DFT results

compound & case & theory & remark & average length of the stretching bonds [Å] & Cartesian interatomic force constant along the bond [eV/Å²] \\
\hline
alpha-cristobalite SiO$_{2}$ (101) surface carrying 4.9 × 10¹⁴ single silanols/cm² & band of the symmetric Hf-Cl stretch of Cl bonded to Hf (mixed with the skeletal bend at Hf bonded to three Cl and three O; one mode per cell) at the reacting site after the step Ta-O-H* + HfCl4 → Ta-O-HfCl3* + HCl (earlier: TaCl5 binds at O-H and loses Cl as HCl, then H2O replaces the grafted group's Cl with OH, releasing HCl (four times)), simulation cell of 1.6 nm² & r2SCAN+rVV10 & the product may have lower forms & 2.390 & 9.8 \\